Computed values

At the HSE06 level, O-deficient site (V_O) with added H close to the a-Al₂O₃/a-In₃GaZn₂O₈ interface (0.4 Å into the amorphous Al2O3 from interface 2) (remark: one site in one model; the passivant doesn't stay bonded at the defect; a nearby site is lower; a lower state of another sort isn't counted; includes a wider rearrangement of the stack; its depth differs with its charge; this method missed its lab check) shows a +3/+1 trap level above the valence band edge of amorphous In₃GaZn₂O₈ of 2.22 eV.
According to a collision-limit estimate on ωB97M-V//PBE0-D3(BJ) with Lindemann falloff, the gas-phase reaction Cu(Me-amd) → Cu + Me-amd (Me-amd: N,N'-dimethylacetamidinate) (remark: not checked against measurements) has a log10 of the upper-bound rate coefficient in s⁻¹ (300 °C, 100 Pa N₂ buffer gas) of -7.2.